According to HISS, near-interfacial V_O in an amorphous HfO2/InGaZnO4 bilayer, both layers amorphous (depth in a-InGaZnO4 = 2.0 Å, relative to interface 2) (remark: one site in one model; shallow levels aren't counted; a nearby site is lower; a lower state of another sort isn't counted; a lower structure may be missing) has a Fermi-level-independent charge state in the band gap of amorphous InGaZnO4 of 2 e.
At the HISS level, Ge_Al near the a-Al2O3/a-InGaZnO4 interface (4-coordinated site (all O) in amorphous Al2O3, 0.5 Å away from interface 2) (remark: one site in one model; shallow levels aren't counted) shows a Fermi-level-independent charge state in the band gap of amorphous InGaZnO4 of 1 e.